Calculated properties

PBEsol run on Be3Zn3P4 (Pmm2) finished: compression modulus = 86 GPa
r2SCAN+U run on O1-NiO₂ finished: mass per unit volume = 4.89 g/cc
r2SCAN+rVV10 run on triclinic Ga₂AgAs (P1, #1) finished: formation energy from the elements = -0.2 eV per atom
r2SCAN+U run on orthorhombic Mn₂SiTeF₆ (Fdd2, #43) finished: calculated smallest direct gap = 3.76 eV
r2SCAN+U run on orthorhombic MnLi₂GeO₄ (Pmn2₁, #31) finished: cell volume per atom = 11 Å³/atom
r2SCAN run on orthorhombic Co₂Fe₂B (Pmma, #51) finished: formation energy from the elements = -0.1 eV per atom
r2SCAN run on orthorhombic Ni₂CoV₃Si₃ (Pnma, #62), (110) surface plane finished: surface energy = 2.5 J m-2
r2SCAN run on InNbWN4 (C2) finished: cell volume per atom = 12 Å³/atom
r2SCAN+rVV10 run on PtIn2Se5 (R-3m) finished: magnetic moment = 0.0 μB per atom
r2SCAN+rVV10 run on rhombohedral Pb₂PoS (R3̄m, #166), (101̄7) surface plane finished: surface energy = 0.4 J m-2
r2SCAN+U+rVV10 run on orthorhombic MnInO₅As (Pnnm, #58) finished: formation energy from the elements = -1.7 eV per atom
r2SCAN run on HfZr3Re6Zn2 (P3m1) finished: fully quasi-harmonic mean linear thermal expansivity at T = 300 K computed with r2SCAN = 5.9 10⁻⁶/K, absolute ratio of negative- to positive-Grüneisen mode contributions to thermal expansion at 300 K, calculated with r²SCAN = 0.00 %
r2SCAN run on Ni12Al11Si (P-3m1) finished: formation energy from the elements = -0.7 eV per atom
r2SCAN run on ScGaAl2O6 (Pna21), (001) surface (remark: may be polar) finished: surface energy = 2.0 J m-2
r2SCAN+rVV10 run on triclinic GeWO₅ (P1̄, #2) finished: cell volume per atom = 11 Å³/atom
r2SCAN run on Fe2SnGe (P21) finished: maximum on-site magnetic moment = 2.62 μ_B, spontaneous magnetization = 0.00 T, magnitude of the spin polarisation of the Fermi-level density of states = 0.00 %, energy by which FM order is favored over the best competing order = -15 meV per magnetic atom
r2SCAN run on cubic Cu₃Ge (Fm3̄m, #225) finished: magnetic moment = 0.0 μB per atom
BEEF-vdW run on monoclinic Au₆Ti (C2/m, #12), compare: mixture finished: E_f (BEEF-vdW) = -0.157 eV per atom, σ(ΔEf) over the BEEF-vdW ensemble = 0.090 eV per atom, ensemble uncertainty of the reaction energy for formation from the competing phases = 2 meV per atom, proportion of ensemble members predicting it to be more stable than the competing-phase mixture = 0.00 %
r2SCAN run on cubic VBiO₄ (P4̄3m, #215) finished: mass per unit volume = 5.24 g/cc, energy relative to competing phases = 115 meV per atom, cohesive energy = 5.05 eV per atom [measured: VBiO4 (pucherite, Pbcn): density 6.57 g/cm³]
r2SCAN run on monoclinic CaAs₂Se₄ (C2, #5) finished: calculated energy band gap = 1.4 eV
diffusion Monte Carlo on cohesion (with LDA's fixed nodes, against r2SCAN) run on AlSiCN (P3m1) finished: cohesive energy correction ΔE_coh from diffusion quantum Monte Carlo = 0.02 eV per atom
r2SCAN+rVV10 run on CuInSn2SiN4 (P21) finished: calculated energy band gap = 0.9 eV
r2SCAN run on tetragonal Y₂Ge₃N₄ (I4̄m2, #119) finished: cell volume per atom = 14 Å³/atom
r2SCAN run on monoclinic Ni₂TcB₂ (C2/m, #12), (111) surface plane, without spin polarization finished: workfunction = 5.0 eV